Simulation summary

| crystal | space group | method | direction-averaged hole mass mh (harmonic mean) [m₀] | Hill-averaged shear modulus GH [GPa] | Young's modulus (Voigt–Reuss–Hill average) [GPa] | elastic stiffness constant C11 [GPa] | elastic stiffness constant C12 [GPa] |
|---|---|---|---|---|---|---|---|
| Cd5HgZn2S8 | P3m1 | PBEsol | 0.351 | 19.11 | 52.12 | 86.93 | 50.79 |